Crystal & Space group & System & Theory & N(E) within ~0.2 eV of EF [states/eV per atom] \\
\hline
Y3Sn7(100) surface & Cmmm & film thickness 8.7 Å & r²SCAN+SOC & 0.335 \\